DFT results

- TiPd3 (I4/mmm, No. 139): PBEsol+DMFT calculated Eg 0.00 eV